Crystal	Space group	Theory	Result
Ba2YScS5	Cmc21	r²SCAN+rVV10	⟨q_Bader⟩(Ba) 1.48 e; ⟨q_Bader⟩(Y) 2.02 e; ⟨q_Bader⟩(Sc) 1.85 e; ⟨q_Bader⟩(S) -1.36 e
Y8RhAu2	C2/m	r²SCAN	⟨q_Bader⟩(Y) 1.20 e; ⟨q_Bader⟩(Rh) -3.46 e; ⟨q_Bader⟩(Au) -3.07 e
FeMn₂O₅	Cmcm	r²SCAN+U	⟨q_Bader⟩(Mn) 1.93 e; ⟨q_Bader⟩(Fe) 1.91 e; ⟨q_Bader⟩(O) -1.15 e
RbKZnSn	P21/m	r²SCAN	⟨q_Bader⟩(Rb) 0.71 e; ⟨q_Bader⟩(K) 0.73 e; ⟨q_Bader⟩(Zn) -0.26 e; ⟨q_Bader⟩(Sn) -1.18 e